Formula  Space group  System  Functional  Substitution energy [eV]
Hg₃SeTe₂  I4̄m2, tetragonal  iodine incorporated on the selenium sublattice, 1 of 5 replaced  PET-OMat-S (machine-learned potential)  -0.38